Simulation summary

Al$_{2}$InSc$_{3}$N$_{6}$ (Pmmm) by GGA-PBEsol -> orientationally averaged effective hole mass (harmonic average) 0.385 m₀, Hill shear modulus 152.2 GPa, Young's modulus (Voigt–Reuss–Hill average) 369.1 GPa, Voigt-Reuss-Hill Poisson ratio ν$_{VRH}$ 0.212, polycrystalline longitudinal elastic wave velocity v$_{l}$ 9.064 km/s
WCoIr (Imm2) by PET-OMat-S (machine-learned potential) -> volume per atom 13.8 Å³ per atom
AlGa$_{2}$InN$_{2}$As$_{2}$ (Cm) by SevenNet-0 (machine-learned potential) (remark: doubtful: it relaxed to a cell whose proportions differ from the given one's by over 8%; without LO-TO splitting) -> highest optical phonon frequency at Γ 578 cm-1
ordered Sn$_{0.1}$Si$_{0.9}$ (Imm2) by HSE -> calculated lowest direct band-gap energy E$_{dir}$ 0.891 eV
TiNbSi (I4/mmm) by GGA-PBEsol -> volume per atom 15.4 Å³ per atom
CuCs$_{5}$Sb$_{2}$ (R$\bar{3}$m) by EV93 -> orientationally averaged effective hole mass (harmonic average) 0.993 m₀
ZnPb$_{3}$Te$_{4}$ (C2/m), on the lattice of Pb3CdTe4 by optB86b-vdW -> calculated lowest direct band-gap energy E$_{dir}$ 0.764 eV
Al$_{2}$Y$_{2}$Se (R$\bar{3}$m), on the lattice of Y2Ga2Se by r²SCAN -> calculated E$_{gap}$ 0.00 eV